Compound & Symmetry & System & Theory & Remark & Result & experiment \\
\hline
CoPtSi$_4$ & R-3m & - & AM05 & doubtful: it includes the strain energy of another functional's geometry & enthalpy of formation -0.56 eV atom⁻¹ & - \\
FeLa$_2$Te & R-3m & - & WC & - & computed band-gap energy 0.00 eV & - \\
TlAuSe & P4/nmm & - & optB88-vdW & doubtful: it relaxed to a cell whose proportions differ from the given one's by over 8% & enthalpy of formation -0.08 eV atom⁻¹ & - \\
TlNiInF6 & P312 & on the lattice of TlNiGaF6 & SCAN+rVV10 & - & total magnetic moment per atom 0.22 μB per atom & - \\
anatase-type SnO2 & I41/amd & - & DD-PBE0 & - & computed band-gap energy 3.94 eV & SnO2 (tetragonal, P42/mnm): band gap 3.6 eV \\
VMgF$_6$ & C2/m & +2% (100) biaxial strain & HSE06 & - & computed band-gap energy 3.12 eV & - \\
HgMn$_5$ & Cmmm & - & PBEsol & without LO-TO splitting & top zone-centre optical mode 317 cm⁻¹ & - \\
VCrFe & P4/nmm & - & LAK & doubtful & mean atomic volume 12.8 Å³/atom & - \\